Calculated properties

[r2SCAN+rVV10] tetragonal AlCo₄Mn₂Ge [P4/mmm, #123], uniaxial strain ∥ [001]: +3%: magnetic moment = 1.14 μB per atom